{"compound": "Hg4SeS3", "space_group": "R3m, No. 160", "method": "hybrid DFT (HSE06)", "free path beyond which half of the heat is carried at 300 K by the Boltzmann equation in HSE06 [nm]": 40.9, "share of the heat-carrying phonons' scattering that is by four-phonon collisions in HSE06 at 300 K [%]": 48.7}
{"compound": "V2Si2O7", "space_group": "P-1", "method": "hybrid DFT (HSE06)", "free path beyond which half of the heat is carried at 300 K by the Boltzmann equation in HSE06 [nm]": 20.5, "share of the heat-carrying phonons' scattering that is by four-phonon collisions at 300 K by the Boltzmann equation in HSE06 [%]": 15.2, "rise in the lattice thermal conductivity in HSE06 at 300 K with one isotope of each element [%]": 0.15}